{"formula": "Pt3Cu7", "sg": "C2/m, #12", "case": "(010) face, 5.6 Å thin film", "xc": "HSE06", "remark": "doubtful", "work function [eV]": 4.8}
{"formula": "InSbTe2", "sg": "P2_1/m, #11", "case": "2D sheet, number of layers: 2", "xc": "rVV10", "work function [eV]": 4.2}
{"formula": "KOsOCl4", "case": "Cs_K center in a sheet, 1 in every 4 substituted", "xc": "PBEsol", "work function [eV]": 6.6}
{"formula": "Hf3BSe3", "sg": "P21/m", "case": "(010) surface, 7.1 Å film", "xc": "PBEsol", "work function [eV]": 4.3}